First-principles data

Task: estimate the rev-vdW-DF2 result for the reaction Ru(acac)3* → Ru(CH3C(O)CHC(CH2)O)(acac)2* + H* on Ru(0001) precovered with 13.2 Al per nm² (1.59 nm² cell, acac: acetylacetonate) (remark: this method missed its lab check on clean surfaces' barriers; the surface itself rearranges; the search may have missed a lower arrangement of the layer).
Answer: apparent activation barrier, referenced to the gas-phase reactant -1.88 eV and ΔE_TS relative to the clean surface (gas-phase reference for both) 1.18 eV

Q: What does RPBE//rev-vdW-DF2 give for H abstraction from BH3* forming BH2* and H* on Rh(111) functionalized with 1.3 acac per nm² (1.57 nm² cell, acac: acetylacetonate) (remark: any barrier to entering the layer is left out)?
A: The apparent activation barrier, referenced to the gas-phase reactant is -1.94 eV.

Task: estimate the optB88-vdW//rev-vdW-DF2 result for the surface reaction MoCl4_ads → MoCl3_ads + Cl_ads on Mo(110) with 23.2 × 10¹⁴ cm⁻² of preadsorbed B (1.12 nm² of surface per periodic cell) (remark: the same calculation in rev-vdW-DF2 missed its lab check on clean surfaces' barriers; the barrier may be too low, as DFT didn't follow the whole path).
Answer: apparent activation barrier, referenced to the gas-phase reactant -2.86 eV and ΔE_TS relative to the clean surface (gas-phase reference for both) 2.61 eV

Q: What does r2SCAN+rVV10//rev-vdW-DF2 give for the reaction Ir(MeCp)(chd)* → Ir(chd)* + (MeCp)* on Ir(111) precovered with 3.7 NH per nm² (1.61 nm² cell, chd: 1,3-cyclohexadiene) (remark: the same calculation in rev-vdW-DF2 missed its lab check on clean surfaces' barriers; the search may have missed a lower arrangement of the layer; any barrier to entering the layer is left out; DFT didn't follow the whole path)?
A: The apparent activation barrier, referenced to the gas-phase reactant is -0.21 eV.